DFT results

r²SCAN predicts that the 19 O atoms (those within 4 Å of the defect) at an O vacancy with one H 4.1 Å away (charge -1; as H on metal; the missing O was bonded to 2 Ga and 1 Zn; the metals nearest to the vacant site are Zn at 1.3 Å, Ga at 1.4 Å, Ga at 2.5 Å, Ga at 3.3 Å and Ga at 3.7 Å) in non-crystalline Ga-Zn oxide of metal composition Ga:Zn = 2:1 (remark: not checked against measurements; a learned potential made the glass; metals trap two of the electrons; includes a lasting rearrangement of the glass; without the cell's charged background, about 0.2 eV higher per unit of positive charge) has an average initial-state O 1s BE shift vs. the same atoms in the defect-free cell of -0.17 eV.

r²SCAN gives the 11 non-hydroxyl O atoms (those within 4 Å of the defect) at interstitial H (charge +1; as a hydroxyl; nearest metals Zn at 2.3 Å, Zn at 2.3 Å, Zn at 2.6 Å, In at 2.6 Å and In at 2.8 Å) in non-crystalline In-Zn oxide of metal composition In:Zn = 1:1 (remark: not checked against measurements; a learned potential made the glass; without the cell's charged background, about 0.2 eV higher per unit of positive charge) an average initial-state O 1s BE shift vs. the same atoms in the defect-free cell of 0.04 eV.

r²SCAN predicts that the 24 non-hydroxyl O atoms (those within 4 Å of the defect) at an O vacancy holding two H (charge +2; as one H on metal and a hydroxyl; the missing O was bonded to 3 Ga; nearest metals Ga at 1.7 Å, Ga at 2.1 Å, Ga at 2.9 Å, Ga at 3.3 Å and Ga at 3.4 Å) in Ga2O3 in the amorphous state (remark: not checked against measurements; a learned potential made the glass; without the cell's charged background, about 0.2 eV higher per unit of positive charge) has an average initial-state O 1s BE shift vs. the same atoms in the defect-free cell of 0.16 eV.

r²SCAN gives the 13 non-hydroxyl O atoms (those within 4 Å of the defect) at interstitial H (charge -1; as a hydroxyl; nearest metals Ga at 2.4 Å, Zn at 2.5 Å, In at 2.6 Å, Zn at 2.8 Å and Zn at 2.8 Å) in a-In–Ga–Zn–O with cation ratio In:Ga:Zn = 1:3:2 (remark: not checked against measurements; a learned potential made the glass; metals trap two of the electrons, and in HSE06 such forms are almost never as stable as charge +1; without the cell's charged background, about 0.2 eV higher per unit of positive charge) an average initial-state O 1s BE shift vs. the same atoms in the defect-free cell of 0.00 eV.